| compound | space group | system | method | remark | result | experiment |
|---|---|---|---|---|---|---|
| tetragonal ordered Hf0.5Zr0.5Zn (110) | P4mm, No. 99 | d_slab = 8.7 Å | DFT (PBE) | - | calculated bandgap 0.00 eV | - |
| monoclinic TiSnSe2Te2 | Pm, No. 6 | ultrathin sheet, thickness 1 layer | rev-vdW-DF2 | doubtful | workfunction 5.38 eV | - |
| monoclinic strontium sulphite | P21/m, No. 11 | - | MACE-MPA-0 (machine-learned potential) | - | ΔE_f -2.33 eV/atom | SrSO3 (phase not stated): formation enthalpy -1177 kJ/mol, or -2.44 eV/atom (298 K) |
| monoclinic barium bismuth oxide | C2/m, No. 12 | Pb_Bi center (site 1 of 2), dopant: Pb, 12.5% | DFT (PBEsol) | - | a 10.59 Å; cell length b 6.119 Å; unit-cell parameter c 6.169 Å; mean dopant–neighbour distance over the 6 closest atoms 2.218 Å; atomic volume change ΔΩ/Ω_0 -0.543 % | - |
| gallium(III) arsenide | - | neutral As_Ga center, 32-site supercell | DFT (PBEsol) | - | calculated gap between the highest occupied and lowest unoccupied levels 0.158 eV | - |
| Mg2SnBr6 | - | ultrathin sheet | DFT (PBEsol) | - | ionization potential (IP) 6.46 eV | - |
| MnCoPtNi | Pmm2 | - | SevenNet-l3i5 (machine-learned potential) | without LO-TO splitting | highest phonon wavenumber at q = 0 (without LO–TO splitting) 273 1/cm | - |
| Ti2GaSi | - | (010)-cut slab, ~10 Å thick, indexed on the ordered crystal's axes | DFT (PBE) | doubtful: a missing or small moment may come from starting with too little spin, or none | near-Fermi-level density of states (DOS, window half-width ≈ 0.2 eV) 1.088 states/eV per atom | - |
| hexagonal ordered InSe0.5S0.5 | P63mc, No. 186 | ultrathin sheet, thickness 1 layer | HSE06@PBE | doubtful | electron affinity χ 4.10 eV | - |
| NaCl-type indium(II) telluride | - | neutral In_Te center, 32-site supercell | DFT (PBEsol) | - | average outward relaxation of the first-neighbor shell around the defect -0.060 Å; maximum host-atom displacement 0.060 Å | - |
| trigonal ordered In0.5Ga0.5As | P3m1, No. 156 | - | DFT (PBE) | - | mean atomic volume 26.7 Å³/atom | - |
| orthorhombic ordered GaP0.5As0.5 (110) | Pmc21, No. 26 | d_slab = 10.3 Å | HSE06@PBE | - | ionization potential (IP) 5.47 eV | - |